DFT results

Formula & Symmetry & Case & Theory & Result \\
\hline
Hf2Zn3 & Cmcm, No. 63 & - & HSE06 hybrid DFT & D(E) averaged from about 0.2 eV below to about 0.2 eV above E_F 0.524 states/eV per atom \\
Hf2CoNi6 & - & thin (001)-oriented layer, about 12 Å thick, orientation given in the ordered crystal's axes, with platinum in place of the outermost nickel & TM & D(E) averaged from about 0.2 eV below to about 0.2 eV above E_F 0.901 states/eV per atom; spin polarization near E_F -22.60 %; largest local spin magnetic moment μ_spin 1.114 μ_B \\
MgRh2Zn2 & - & thin (100)-oriented layer, about 14 Å thick, orientation given in the ordered crystal's axes, with cadmium in place of the outermost zinc & HSE12s & D(E) averaged from about 0.2 eV below to about 0.2 eV above E_F 0.288 states/eV per atom \\
Nb3VGa2C2 & P3m1 & (11-20) surface, 6.1 Å film & HSE06 hybrid DFT & D(E) averaged from about 0.2 eV below to about 0.2 eV above E_F 0.477 states/eV per atom \\